Formula & Theory & Remark & Result \\
\hline
ScNbO4 (110) on InP (110) & r2SCAN+rVV10 & - & work of separation per unit area 0.500 J m-2; d_min (film–substrate) 2.23 Å; potential step due to the interface dipole -0.523 eV \\
AlInAs2 (001) [zincblende (100)] on BaMoO4 (001) & r2SCAN+rVV10 & - & work of separation per unit area 0.756 J m-2; d_min (film–substrate) 2.39 Å; potential step due to the interface dipole 1.02 eV \\
ZnF2 (110) on BeO2H2 (001) & r2SCAN+rVV10 & - & work of separation per unit area 1.43 J m-2; d_min (film–substrate) 1.55 Å; potential step due to the interface dipole 1.00 eV \\
Nb3Te4 (10-10) on Ag (100) & r2SCAN+rVV10 & - & work of separation per unit area 1.22 J m-2; d_min (film–substrate) 2.74 Å; Φ(Nb3Te4) − Φ(Ag) -0.772 eV \\
orthorhombic perovskite-type LaGaO3 (120)/Pd (111) interface & r2SCAN+rVV10 & this method failed a lab check: a work of adhesion's change between two substrates & interface separation energy 1.40 J m-2; effective work of adhesion min(W_sep, 2γ_metal) 1.40 J m-2; contact angle θ 105 deg \\
Zr (10-11) on BaSb2O6 (10-11) & r2SCAN+rVV10 & this method failed a lab check: work of separation & work of separation per unit area 4.64 J m-2 \\
NaInSe2 (10-14) on Cu2CdSnTe4 (101) & r2SCAN+rVV10 & - & work of separation per unit area 0.361 J m-2; d_min (film–substrate) 2.67 Å; potential step due to the interface dipole -0.426 eV \\
TaMoN (001) on Ru (10-10), coincidence cell 2 & r2SCAN+rVV10 & - & work of separation per unit area 2.87 J m-2; d_min (film–substrate) 2.11 Å; Φ(TaMoN) − Φ(Ru) -2.06 eV \\